{"formula": "a-InGaZnO (In:Ga:Zn = 2:1:3)", "case": "Ga atom (neighbours O at 1.86, 1.90, 1.92, 2.03 and 2.05 Å; nearest metal Zn at 2.70 Å; 3.94 Å from the defect) at interstitial H (charge +1; as a hydroxyl; nearest metals Zn at 2.5 Å, In at 2.7 Å, In at 2.7 Å, In at 2.7 Å and Zn at 2.9 Å)", "xc": "LAK on r2SCAN geometries", "remark": "such values missed their lab check; a learned potential made the glass; includes a lasting rearrangement of the glass", "quadrupole interaction constant C_Q of the ⁷¹Ga nucleus [MHz]": -26.4, "quadrupolar asymmetry parameter ηQ": 0.45}
{"formula": "tantalum carbide (TaC)", "sg": "Fm-3m", "case": "Li diffusion via vacancies, occupying the Ta lattice site, associated with a missing Ta atom", "xc": "PBEsol on r2SCAN geometries", "remark": "the same calculation in r2SCAN missed its lab check; the lowest pair isn't fully relaxed; may not be converged with the cell's size", "activation energy for diffusion with a frozen-in vacancy concentration [eV]": 5.10}
{"formula": "single C dopant replacing a host atom 2.3 Å under the Ru(10-11) surface", "case": "C shifts off the site during geometry optimization", "xc": "BEEF-vdW on rescaled rev-vdW-DF2 geometries", "remark": "the same calculation in rev-vdW-DF2 missed its lab check on pure metals; metastable, as a structure with a displaced host atom lies lower", "substitutional defect formation energy (μ_C from gaseous CH₄ minus 2 H₂, μ_Ru from bulk solid Ru) [eV]": 4.32, "segregation energy relative to the equivalent site 4.4 Å below the surface (negative if this site is favored) [eV]": -0.21}
{"formula": "bare Mo(110) substrate", "case": "ordered monolayer of the alkyne C20H38 (R-C≡CH → RCC* + ½ H2, R = octadecyl), 4.09 × 10¹⁴ molecules/cm², 2 per cell", "xc": "optB88-vdW on rev-vdW-DF2 geometries", "remark": "not checked against measurements; noisy by about 0.05 eV", "substrate work function before coating [eV]": 4.85}